{"formula": "tetragonal HfO₂:Ce (P42/nmc, Ce at 3.12% of cations)", "case": "stress-free, one quasi-random Hf31CeO64 cell", "xc": "HSE06 on r²SCAN+rVV10 geometries", "remark": "not checked against measurements", "highest filled level relative to the polar Pca21 phase's (aligned at the anions) [eV]": -0.19, "lowest empty level relative to the polar Pca21 phase's (aligned at the anions) [eV]": 0.07}
{"formula": "an interstitial N2 molecule in amorphous InGaZnO4 of low density (5.53 g/cm³)", "case": "at a site beside a void where it rests at charge 0 as an N2 molecule, with N bonded to no metal, and N bonded to no metal, Fermi level at the conduction band minimum, against N2 gas", "xc": "HISS", "remark": "a learned potential made the glass; not checked against measurements; without dispersion; one site in one model", "formation energy (charge 0) [eV]": 1.25}
{"formula": "Ge(100)-(2×1) with the dangling bond of each dimer atom saturated by H", "case": "loss peak (mostly the Ge-H stretch of GeH bonded to three Ge) in the infrared difference spectrum (after less before, reacting groups only, field normal to the surface, 20 cm-1 line width) of the step Ge-H* + MoO2Cl2 → Ge-MoO2Cl* + HCl, 1.3 nm² cell", "xc": "r²SCAN+rVV10", "remark": "not checked against measurements; this method's intensities are noisy on Si and Ge, and weak ones by twofold or more; the product may have lower forms", "infrared intensity lost (per cell, as that of one line of the same height) [km/mol]": 85}
{"formula": "first transition state in the aqueous cleavage of the Si-Si bond of Si(OSiH3)3-SiH3 (a cluster model of silicon under its native oxide) by HF2⁻", "case": "3 further explicit waters, etchant at 1 mol/L, associative path; at this point: Si-F forms", "xc": "B3LYP-D4/C-PCM", "Si-Si distance (bond to the leaving group) [Å]": 2.325, "magnitude of the imaginary frequency [cm-1]": 80, "Si-F distance (forming bond) [Å]": 2.194, "angle between the forming bond and the bond to the leaving group [degrees]": 76}